Q: What does WC give for tetragonal Mo3 Ta4 (I4/mmm, tetragonal)?
A: The density of states within about 0.2 eV of the Fermi level is 0.781 states/eV per atom.